{"formula": "Sr₂Mg₂Pd₂SnGe₃", "sg": "C2, no. 5", "xc": "PET-OMat-S (machine-learned potential)", "formation energy per atom [eV atom⁻¹]": -0.58}